{"compound": "VSiO3", "space_group": "R-3, no. 148", "system": "temperature: 300", "method": "Boltzmann equation in r2SCAN+U", "remark": "without scattering by spins", "r2SCAN+U direction-averaged lattice thermal conductivity κ_L at 300 K [W/m·K]": 32.5, "minimum over directions of the lattice thermal conductivity κ_l at 300 K from Boltzmann transport using r2SCAN with a Hubbard U correction [W/m·K]": 31.38, "r2SCAN+U Boltzmann-transport phonon thermal conductivity anisotropy factor (highest/lowest direction) at T = 300 K": 1.05}
{"compound": "AlCd2NaTe4", "space_group": "Pmn21, no. 31", "method": "r2SCAN+rVV10", "crystal density [g/cm³]": 4.75, "E_hull (compound itself excluded from the hull) [meV/atom]": 21, "atomization energy per atom [eV atom⁻¹]": 2.84}